Calculated properties

1. wurtzite AlN (10$\bar{1}$0) slab model (space group P63mc, 6 cation layers, no substrate), 3×2 cell with bare faces: 1 Ga substituted for Al, 92 Å² cell, dopant layer = outermost cation layer: r2SCAN+rVV10 (remark: not checked against measurements; the k-mesh can miss a band edge) E$_{vac}$ − E$_{VBM}$ at the surface closest to the dopants 5.87 eV, ionisation potential of the surface furthest from the dopants 5.83 eV, EA (surface nearest the dopants) 2.75 eV, EA (far face) 2.70 eV, calculated band gap (counting any surface states) 3.12 eV